Computed values

AsIn4N2P (I-4, No. 82), +3% biaxial (001) strain at constant perpendicular cell length / HSE06 / computed electronic band gap 0.00 eV
Cd2ZnSeTe2 (I-4m2), +3.6% shear strain between [001] and [100] / LDA / strain-induced change in total energy 2.993 meV per atom / τ 0.920 GPa